Simulation summary

Compound, Space group, System, observed, Functional, Remark, Result
AlInN2, "P3m1, #156", "neutral Al antisite on the In site, 36-atom cell", "Al0.5In0.5N (alloy, wurtzite, P63mc): optical gap = 2.56 eV (film, sputtered on sapphire, degenerate n-type 10^20-10^21 cm-3, Burstein-Moss shifted)", WC, -, theoretical widest gap near the Fermi level 1.127 eV; theoretical gap between filled and empty levels 1.127 eV
RaGa2Br6, R3, "sheet, 2 layers", -, HSE06+D3(BJ), -, theoretical band gap 4.33 eV
Ag2Ir13Ta12, "C2, #5", far pair, -, PET-OMAD-S (machine-learned potential), "doubtful: the cells may differ in a second way, such as a distortion that only some of them made, so their differences needn't come from the stated change", interaction energy of the pair (negative for attraction) 0.036 eV
nickel monoselenide (NiSe), "P42/mnm, #136", "(101) face, 9.3 Å film", -, HSE06, -, work function 5.34 eV
BaCaS3Zn, "Cmcm, #63", "neutral Ca interstitial, 36-atom cell", -, HISS, doubtful, net spin moment of the cell 0.000 μB
ZnGaBi, F-43m, "neutral H interstitial, 24-atom cell, from the pure elements", -, PET-MAD-S 1.6 (machine-learned potential), -, formation energy 0.50 eV
Al6Co3Cu2Ni, "Pm, #6", -, -, EAM (force field), -, volume 13.3 Å³/atom
Ba2Cu2SSe2, "C2/m, #12", "Pb substituting for Cu, 1 in 8", -, r2SCAN, -, mean distance from the doped site to its 6 nearest neighbours 3.001 Å; change in volume per atom 5.604 %